DFT results

zinc-blende gallium monoarsenide, nitrogen interstitial defect, charge 0, spin 1/2, about C2v symmetry, nucleus: As with 4 Ga at 2.47 to 2.56 Å, 3.88 Å from the atom with the most spin, mean of 2 alike by PBEsol on HSE06 geometries (remark: the isotropic part lacks core polarization; in a test radical the isotropic part was over 25% off the all-electron value) → ⁷⁵As isotropic hyperfine coupling constant a_iso 36.4 MHz, axial hyperfine interaction parameter b for ⁷⁵As (where A∥ = a + 2b) 2.02 MHz
gas-phase ion-pair formation e⁻ + CF3COMe → CH3C(O)CF2⁺ + F⁻ + e⁻, parent molecule: 1,1,1-trifluoroacetone by CCSD(T)//ωB97X-D3(BJ) (remark: not checked against measurements) → Eth (thermochemical, 0 K) 10.35 eV
wurtzite aluminium nitride (P63mc), vacant aluminum site, charge -1, spin 1, about Cs symmetry, nucleus: Al with 4 N at 1.86 to 1.90 Å, 1.89 Å from the atom with the most spin by r²SCAN on HSE06 geometries (remark: the isotropic part lacks core polarization) → ²⁷Al isotropic hyperfine coupling constant -12.3 MHz, axial hyperfine coupling constant b of ²⁷Al with A∥ = a + 2b 0.50 MHz
N on O's site in amorphous In-Zn oxide (In:Zn = 1:5), at an O site originally bonded to Zn at 2.08 Å, Zn at 2.08 Å, In at 2.20 Å, In at 2.31 Å by HSE06 (remark: a learned potential made the glass; not checked against measurements, and a related check on crystals missed; one site in one model) → charge-state transition level (1+/1-) referenced to the VBM 1.37 eV
SiH4 adsorption complex on hydroxylated m-HfO2(-111) (2.3 terminal OH/nm², 2.3 bridging OH/nm², 2.3 H2O/nm²), intact molecule, surface coverage 0.76 nm^-2 by r²SCAN+rVV10 (remark: not checked against measurements) → E_ads (negative for stable adsorption) -0.38 eV
bare cubic TaN(100), distorted, reacted SiMe3(NHSiMe3) (split into C3H10NSi (on Ta) and C3H9Si (on Ta)), coverage 0.65 per nm² by r²SCAN on r²SCAN+rVV10 geometries (remark: the thin slab distorts; the surface is metastable, as it has a lower form; other products may be lower) → Φ_(surface+adsorbate) 3.23 eV
layered hexagonal GaN doped with 33.3 cat% Sc, held flat, epitaxially strained to the (0001) plane of the wurtzite phase at -2% biaxial strain, single Ga32Sc16N48 SQS by HSE06 on r²SCAN+rVV10 geometries (remark: not checked against measurements) → ΔE relative to the wurtzite film 451.2 meV per formula unit
one Ca atom on free-standing monolayer 1H-MoS2 with two neighbouring S vacancies in the upper face, where it lands from above by r²SCAN+rVV10 → Ca Bader charge 1.48 e, Hirshfeld magnetic moment of Ca 0.01 μB, net spin moment 0 μB, d_min(Ca–S) 2.87 angstrom, d_min(Ca–Mo) 3.07 angstrom
W (Pm-3n), dissolved Ru by PBEsol on r²SCAN geometries (remark: the same calculation in r2SCAN missed its lab check) → equilibrium activation energy for diffusion by the interstitial mechanism, relative to its most stable site 7.40 eV
SiGe (F-43m), struck Ge lattice atom, primary knock-on atom with 4 bonds to Si, given 22.6 eV of kinetic energy along [-0.2 -1 -0.57], 29° from head-on with a bonded neighbor, aimed 1.2 Å wide of the Si atom 2.1 Å ahead, one 144-atom simulation at 0 K by r²SCAN molecular dynamics → PE at 58.34 fs, referenced to the perfect lattice 13.16 eV, PE at 88.66 fs, referenced to the perfect lattice 16.11 eV, PE at 133.68 fs, referenced to the perfect lattice 19.60 eV, PE at 198.27 fs, referenced to the perfect lattice 16.95 eV, PE at 295.5 fs, referenced to the perfect lattice 14.26 eV, PE at 444.08 fs, referenced to the perfect lattice 13.53 eV
α-quartz silicon(IV) oxide, silicon-site germanium complexed with a hydrogen interstitial defect, charge -1, atom: O with 1 Si at 1.59 Å and 1 Ge at 1.89 Å, 1.7 Å from the defect by r²SCAN → ground-state partial charge on oxygen from Bader analysis -1.49 e, change in O Bader charge relative to the perfect crystal 0.14 e
amorphous In-Ga-Zn-O (In:Ga:Zn = 5:1:3), In atom (neighbours O at 2.03, 2.12, 2.25, 2.26 and 2.59 Å; H at 1.96 Å; nearest metal Ga at 2.95 Å; 1.96 Å from the defect) at an O vacancy holding two H (charge +2; as one H on metal and a hydroxyl; the missing O was bonded to 2 In and 1 Zn; nearest metals In at 2.0 Å, In at 2.1 Å, Zn at 2.3 Å, In at 3.2 Å and Zn at 3.3 Å) by LAK ΔSCF on r²SCAN geometries (remark: not checked against measurements; a learned potential made the glass; without the cell's charged background, about 0.2 eV higher per unit of positive charge) → EB(In 3d) − ⟨EB(In 3d, defect-free film)⟩ 0.74 eV
Ba-Cd-Bi compound Ba2Cd3Bi4 (Cmce), r2SCAN-relaxed structure, a < c < b by r²SCAN + spin-orbit coupling + Boltzmann transport with a constant mean free path (remark: the same calculation in r2SCAN missed its lab check; without dispersion, so weakly bound layers or chains may lie too far apart; the mean Hall coefficient's sign depends on the scattering that is assumed; may not be converged; so anisotropic that a polycrystal's value can lie far from the mean) → ordinary RH at 295 K (H ∥ a, low-field limit, negative if electron-like) 24.8 ×10⁻¹⁰ m³/C, ordinary Hall effect (OHE) coefficient in a weak b-axis magnetic field at 295 K (negative for electrons) 10.5 ×10⁻¹⁰ m³/C, low-field ordinary RH (295 K, H ∥ c) 1.20 ×10⁻¹⁰ m³/C, ordinary Hall coefficient R0 in the weak-field limit at 295 K, averaged over directions (negative for electron-like carriers) 12.2 ×10⁻¹⁰ m³/C
the gas-phase ion-pair formation e⁻ + WF5(OiPr) → WF5⁻ + OiPr⁺ (rearranged) + e⁻ by PBE0-D3(BJ)//ωB97X-D3(BJ) (remark: not checked against measurements) → Eth (thermochemical, 0 K) 7.35 eV
amorphous Ga-Zn oxide (Ga:Zn = 5:1), Ga atom (bonded to 4 O at 1.77 to 1.87 Å), defect-free, quenched sample 1 by r²SCAN (remark: such values missed their lab check; a learned potential made the glass) → ⁷¹Ga NMR quadrupolar coupling parameter C_Q -18.2 MHz, electric-field-gradient (EFG) asymmetry η 0.52
gaseous HMe-amd, 10 Pa in 100 Pa of N2, HMe-amd: N,N'-dimethylacetamidine by unimolecular rate theory on PBE0-D3(BJ) (remark: the same calculation in ωB97M-V missed its lab check on main-group rates; faster routes may be missing) → decadic logarithm of the maximum total rate coefficient for single-step unimolecular decomposition in s⁻¹ at 100 °C -25.4, decadic logarithm of the maximum total rate coefficient for single-step unimolecular decomposition in s⁻¹ at 200 °C -15.9, decadic logarithm of the maximum total rate coefficient for single-step unimolecular decomposition in s⁻¹ at 300 °C -9.8, decadic logarithm of the maximum total rate coefficient for single-step unimolecular decomposition in s⁻¹ at 400 °C -5.5, temperature giving an upper bound of 0.01 s⁻¹ on the total first-order rate constant for one-step unimolecular decomposition 510 °C